First-principles data

Task: estimate the r²SCAN+rVV10 result for RbTlZnI₄ (P2₁/m, #11).
Answer: Zn 3d-band center vs. VBM (occupied states) -6.01 eV, electron occupation of the 5p subshell per iodine atom 5.5 and I 5p-band center vs. VBM (occupied states) -1.19 eV

Task: estimate the r²SCAN+rVV10 result for Tl₃Ac₂ScSe₆ (C2/m, #12).
Answer: Ac 5f-band center vs. VBM (occupied states) -2.27 eV, electron occupation of the 4p subshell per selenium atom 4.6 and Se 4p-band center vs. VBM (occupied states) -2.30 eV